First-principles data

With DFT-PBEsol, we obtain for the (010) surface of Fe4Co (space group Fmmm) (d_slab = 5.9 Å) a net moment of 2.42 μB per atom.
Calculations on Ca2RhF8 (space group C2/m) with DFT-r2SCAN yield a net moment of 0.09 μB per atom.
With SOGGA, we obtain for the (10-10) surface of RhCo (space group P-3m1) (4.5 Å film) a net moment of 0.96 μB per atom.
With BEEF-vdW, we obtain for FePd3Cu (space group C2/m) a net moment of 0.73 μB per atom.
With DFT-PBEsol, we obtain for CuNi2GeO6 (space group R3) a net moment of 0.15 μB per atom.
With DFT-r2SCAN, we obtain for a (100) film of Na3CrO4 (about 10 Å thick (on the ordered crystal's own axes), with Se for the outermost O) a net moment of 0.12 μB per atom.
With DFT-r2SCAN, we obtain for Zr4Ir4Fe3Co (space group P2/m) a net moment of 0.77 μB per atom.
With r2SCAN+rVV10, we obtain for the (001) surface of CoCu8 (space group I4/mmm) (d_slab = 7.1 Å) a net moment of 0.21 μB per atom.
With DFT-PBEsol, we obtain for Cr4Fe (space group C2/m) a net moment of 0.35 μB per atom.
Calculations on ErCoSi2 (space group Cmcm) with HISS yield a net moment of 0.78 μB per atom.
Calculations on Co2Pt2NiAl5 (space group Amm2) with DFT-r2SCAN yield a net moment of 0.23 μB per atom.
Calculations on HfCo4As2 (space group P42/mnm) with HISS yield a net moment of 0.87 μB per atom.
With DFT-PBEsol, we obtain for the (001) surface of AmI2 (space group P21/c) (15.2 Å film) a net moment of 2.33 μB per atom.
Calculations on a 2D sheet of FeGeOSe (space group Pca21) (layer count 1) with rVV10 (remark: not the ground state) yield a net moment of 1.00 μB per atom.
Calculations on a (100) slab of Mn5Ge (roughly 7 Å in thickness, outermost Mn sites occupied by Cu) with DFT-HSE06 yield a net moment of 1.85 μB per atom.
Calculations on a (110) slab of Ti2VSn (approximately 12 Å thick, indexed in the ordered unit cell, with Si on the outermost Sn sites) with DFT-PBEsol yield a net moment of 0.28 μB per atom.